Compound, Symmetry, Case, Method, Remark, Result
V2CSi, R-3m, lattice fixed to that of Nb2CSi, PET-OMat-S (machine-learned potential), -, lowest ω_opt(Γ) (< 0 if imaginary) 70.07 cm-1
LaNi2Zn, P63/mmc, -, PBE, -, V/N 16.5 Å³ per atom
GeHf3O8, C2, -, PBE, -, ρ 3.651 g/cc; mean NN distance 1.862 Å; cell parameter a 8.747 Å; cell parameter along the b axis 8.747 Å; c-axis length 8.751 Å; angle between the a and c axes of the conventional cell 90.04 degrees
Ag2PdSn, Pm, "(100) biaxial strain, ε = -1.5%", PBE, -, "average DOS within approximately ±0.2 eV of the Fermi level 0.351 states/eV per atom; strain energy 2.779 meV/atom; average in-plane normal stress (+ tensile, − compressive) -1.455 GPa"
Cu3Sn, P63/mmc, +1.5% uniaxial strain along [1-100], PBEsol, -, lowest ω_opt(Γ) (< 0 if imaginary) 83.97 cm-1
cesium antimonide, P63/mmc, -, PBE, doubtful, average DOS within approximately ±0.2 eV of the Fermi level 0.269 states/eV per atom
Ga4Al2Sb2PN3, Pm, -, MACE-MPA-0 (machine-learned potential), -, V/N 19.3 Å³ per atom
Ga2TeSe, P-6m2, -, LDA, -, V/N 26.6 Å³ per atom
TiNb2CN2, P3m1, -, PBEsol, -, average DOS within approximately ±0.2 eV of the Fermi level 0.446 states/eV per atom
Ru5Ni, P-6m2, -, TPSS, -, V/N 13.1 Å³ per atom
PdNi3, Cmmm, -, revTPSS, -, average DOS within approximately ±0.2 eV of the Fermi level 1.437 states/eV per atom; spin polarization near the Fermi level -77.69 %; highest spin magnetic moment among all atomic sites 0.755 μ_B
SnSiO4, Cmmm, -, GW (G0W0@LDA), -, theoretical band gap 4.28 eV
FeBiBr, Pmn21, on the lattice of FeBiI, PBEsol, -, average DOS within approximately ±0.2 eV of the Fermi level 0.946 states/eV per atom; spin polarization near the Fermi level -54.33 %; highest spin magnetic moment among all atomic sites 2.291 μ_B
MgSn3Cd2O6, P4mm, under 4.5 GPa, SevenNet-l3i5+D3(BJ) (machine-learned potential), -, V/N 14.2 Å³ per atom
ReRu, Pm-3m, -, LAK, doubtful, total magnetic moment per atom 1.13 μB per atom
GaAl6N7, R3m, "(0001) biaxial strain, ε = +3%", PBEsol, -, cell parameter a 3.201 Å; c-axis length 52.69 Å; ρ 3.513 g/cc; mean NN distance 1.907 Å; minimum first-shell coordination distance d_min of Ga 1.960 Å; d_max from Ga to its first coordination shell 1.962 Å
Ti2SiGe3, C2, -, PET-MAD-S 1.6 (machine-learned potential), -, V/N 15.4 Å³ per atom
VPtS2Se2, P-3m1, -, revTPSS, -, total magnetic moment per atom 0.22 μB per atom
Co3PdFe3, R3, -, PET-OMat-S (machine-learned potential), -, bulk modulus B_0 156 GPa
Y5Sb3, P63/mcm, uniaxially strained by +1% along [1-100], PBEsol, -, average lateral strain -0.269 %
nickel oxide, -, 2D slab, HSE03, "doubtful: the cells may be in different spin or electronic states, so their differences needn't come from the stated change", highest spin magnetic moment among all atomic sites 0.978 μ_B
Zr3Mo4CrN8, P3m1, -, PBEsol, doubtful, average DOS within approximately ±0.4 eV of the Fermi level 0.496 states/eV per atom
MgCd2ZnS4, P3m1, uniaxially strained by +2% along [1-100], r²SCAN, -, electron band mass 0.20 mₑ
niobium disulfide, -, 2D slab, PBEsol, -, vacuum work function 5.32 eV